First-principles data

Q: What does DFT-PBEsol give for the neutral V_S defect in Mg2SSe (C2/m, monoclinic) (in-plane biaxial strain of -2.4%, (11-20) orientation (pseudocubic {110}), 72-atom simulation cell)?
A: The mean outward displacement of first-shell atoms from the defect site is -0.079 Å and the maximum change in position of a host atom is 0.129 Å.

Task: estimate the DFT (r2SCAN) result for the neutral V_In defect (next to 4 As) in AlAsInSb (P3m1, trigonal) (36-atom supercell).
Answer: mean outward displacement of first-shell atoms from the defect site -0.193 Å and maximum change in position of a host atom 0.280 Å

Task: estimate the DFT-PBEsol result for a neutral Li vacancy (site 1 of 2) in Li2TaNbO6 (R3) (40-atom cell).
Answer: mean outward displacement of first-shell atoms from the defect site 0.104 Å and maximum change in position of a host atom 0.129 Å

Task: estimate the DFT-PBE result for the neutral V_Cd defect (next to 1 Ag, 1 Au and 6 Li) in AgAuCd4Li2 (R3m, rhombohedral) (32-atom supercell).
Answer: mean outward displacement of first-shell atoms from the defect site -0.192 Å and maximum change in position of a host atom 0.278 Å

Task: estimate the DFT-PBE result for the neutral V_O defect (site 2 of 6) in Hf2MoO8Zr (Amm2, orthorhombic) (24-atom supercell).
Answer: mean outward displacement of first-shell atoms from the defect site -0.106 Å and maximum change in position of a host atom 0.533 Å

Q: What does DFT-PBEsol give for the neutral Zn_Mg defect in Mg2O3Zn (P-3m1, trigonal) (24-atom supercell)?
A: The mean outward displacement of first-shell atoms from the defect site is 0.021 Å and the maximum change in position of a host atom is 0.026 Å.

Q: What does DFT-PBEsol give for a neutral Zr vacancy in HfZrO4 (P-4m2) (24-atom cell)?
A: The mean outward displacement of first-shell atoms from the defect site is 0.057 Å and the maximum change in position of a host atom is 0.291 Å.

Q: What does DFT (r2SCAN) give for a neutral Os vacancy in OsO2 (P42/mnm) (24-atom cell)?
A: The mean outward displacement of first-shell atoms from the defect site is 0.233 Å and the maximum change in position of a host atom is 0.297 Å.

Task: estimate the DFT-PBEsol result for the neutral Zn_Se defect in SeTeZn2 (R3m, rhombohedral) (28-atom supercell).
Answer: mean outward displacement of first-shell atoms from the defect site 0.039 Å and maximum change in position of a host atom 0.120 Å

Q: What does DFT-PBE give for the neutral V_Ge defect (site 2 of 3) in CGeSi2 (P3m1, trigonal) (36-atom supercell)?
A: The mean outward displacement of first-shell atoms from the defect site is -0.464 Å and the maximum change in position of a host atom is 0.528 Å.

Task: estimate the DFT-PBE result for a neutral Zr vacancy (site 1 of 2) in HfZr3O8 (Pmm2) (24-atom cell).
Answer: mean outward displacement of first-shell atoms from the defect site 0.199 Å and maximum change in position of a host atom 0.264 Å

Task: estimate the DFT-PBE result for the neutral V_In defect in InN4Sc2Y (C2/m, monoclinic) (32-atom supercell).
Answer: mean outward displacement of first-shell atoms from the defect site 0.139 Å and maximum change in position of a host atom 0.159 Å

Q: What does PBE+D3(BJ) give for the neutral V_Se defect (site 2 of 7) in SSe7W4 (P3m1, trigonal) (36-atom supercell)?
A: The mean outward displacement of first-shell atoms from the defect site is -0.080 Å and the maximum change in position of a host atom is 0.090 Å.

Q: What does DFT-PBEsol give for the neutral V_Mg defect (site 1 of 3) in AsMg3P (Pmm2, orthorhombic) (30-atom supercell)?
A: The mean outward displacement of first-shell atoms from the defect site is 0.122 Å and the maximum change in position of a host atom is 0.274 Å.

Task: estimate the DFT-PBE result for a neutral Cl vacancy (site 2 of 3) in Ca6PBiCl6 (P4/mmm) (28-atom cell).
Answer: mean outward displacement of first-shell atoms from the defect site 0.049 Å and maximum change in position of a host atom 0.049 Å

Q: What does DFT (LDA) give for the neutral V_N defect (next to 6 Sc) in InN3Sc2 (P-3m1, trigonal) (in-plane biaxial strain of +3%, (0001) orientation (pseudocubic {111}), 24-atom simulation cell)?
A: The mean outward displacement of first-shell atoms from the defect site is 0.078 Å and the maximum change in position of a host atom is 0.079 Å.

Q: What does DFT-PBE give for the neutral V_Mn defect in Fe7MnN2 (P4/mmm, tetragonal) (40-atom supercell)?
A: The mean outward displacement of first-shell atoms from the defect site is -0.009 Å and the maximum change in position of a host atom is 0.022 Å.

Task: estimate the DFT-PBEsol result for the neutral V_Sb defect in BaO6Sb2 (P-31m, trigonal) (27-atom supercell).
Answer: mean outward displacement of first-shell atoms from the defect site 0.193 Å and maximum change in position of a host atom 0.285 Å

Q: What does DFT-PBE give for the neutral V_Si defect (site 8 of 8) in GeSi8Sn (R3m, rhombohedral) (30-atom supercell)?
A: The mean outward displacement of first-shell atoms from the defect site is -0.264 Å and the maximum change in position of a host atom is 0.273 Å.

Task: estimate the DFT-PBE result for the neutral Ta_Sb defect (site 1 of 2) in Mn3Sb2Ta3 (Pmm2, orthorhombic) (32-atom supercell).
Answer: mean outward displacement of first-shell atoms from the defect site -0.054 Å and maximum change in position of a host atom 0.150 Å

Q: What does DFT (r2SCAN) give for the neutral V_P defect in AlInPSb (R3m, rhombohedral) (28-atom supercell)?
A: The mean outward displacement of first-shell atoms from the defect site is -0.258 Å and the maximum change in position of a host atom is 0.555 Å.

Q: What does DFT-PBE give for the neutral V_Ga defect in GaIn2LuO6 (R3, rhombohedral) (40-atom supercell)?
A: The mean outward displacement of first-shell atoms from the defect site is 0.261 Å and the maximum change in position of a host atom is 0.302 Å.

Task: estimate the DFT-PBEsol result for the neutral V_In defect in AlIn2P3 (P-3m1, trigonal) (24-atom supercell).
Answer: mean outward displacement of first-shell atoms from the defect site 0.043 Å and maximum change in position of a host atom 0.099 Å

Q: What does DFT-PBEsol give for the neutral V_O defect (next to 1 Ga and 3 In) in AlGaIn2O6 (P-6m2, hexagonal) (30-atom supercell)?
A: The mean outward displacement of first-shell atoms from the defect site is -0.032 Å and the maximum change in position of a host atom is 0.153 Å.

Q: What does PBE+D3(BJ) give for the neutral V_Se defect (next to 3 Ta) in MoSe4Ta (P-6m2, hexagonal) (24-atom supercell)?
A: The mean outward displacement of first-shell atoms from the defect site is -0.106 Å and the maximum change in position of a host atom is 0.136 Å.

Q: What does PBE+D3(BJ) give for the neutral V_S defect (site 1 of 4) in Ga2SSe (P3m1, trigonal) (48-atom supercell)?
A: The mean outward displacement of first-shell atoms from the defect site is -0.292 Å and the maximum change in position of a host atom is 0.292 Å.

Q: What does DFT-PBEsol give for a neutral As vacancy (next to 1 Ga and 3 In) in In3GaP2As2 (P3m1) (32-atom cell)?
A: The mean outward displacement of first-shell atoms from the defect site is -0.135 Å and the maximum change in position of a host atom is 0.462 Å.

Q: What does DFT-PBE give for the neutral Ge_Si defect (site 2 of 3) in Ge5Si3 (P3m1, trigonal) (32-atom supercell)?
A: The mean outward displacement of first-shell atoms from the defect site is 0.038 Å and the maximum change in position of a host atom is 0.047 Å.

Q: What does DFT-PBEsol give for the neutral V_Se defect in SeTe3Zn4 (P-4m2, tetragonal) (32-atom supercell)?
A: The mean outward displacement of first-shell atoms from the defect site is 0.004 Å and the maximum change in position of a host atom is 0.766 Å.

Q: What does DFT (r2SCAN) give for the neutral V_N defect in MoN2W (P6_3/mmc, hexagonal) (32-atom supercell)?
A: The mean outward displacement of first-shell atoms from the defect site is -0.039 Å and the maximum change in position of a host atom is 0.049 Å.

Task: estimate the DFT (r2SCAN) result for the neutral Zn_Cd defect (site 2 of 2) in CdO4Zn3 (P3m1, trigonal) (48-atom supercell).
Answer: mean outward displacement of first-shell atoms from the defect site -0.188 Å and maximum change in position of a host atom 0.242 Å

Q: What does DFT-PBEsol give for the neutral V_C defect (site 3 of 3) in C5NbTa4 (R-3m, rhombohedral) (40-atom supercell)?
A: The mean outward displacement of first-shell atoms from the defect site is 0.032 Å and the maximum change in position of a host atom is 0.044 Å.